Simulation summary

Calculations on an O atom (bonded to 1 In and 2 Ga; 2.55 Å from the defect) at an O vacancy holding two H (charge 0; as two H on metals; the missing O was bonded to 2 In, 1 Ga and 1 Zn; nearest metals Ga at 1.7 Å, Zn at 2.0 Å, In at 2.2 Å, In at 2.6 Å and Zn at 3.3 Å) in melt-quenched amorphous InGaZnO4 (quench rate 3 K/ps) with DFT (r2SCAN) (remark: such values missed their lab check; a learned potential made the glass) yield a quadrupole coupling C_Q of ¹⁷O of 4.51 MHz and a field-gradient asymmetry η of 0.22.